Calculated properties

GGA-PBEsol run on LaCoZn [P-62m], keeping the LaIrZn lattice finished: density of states within about 0.2 eV of the Fermi energy = 0.746 states/eV per atom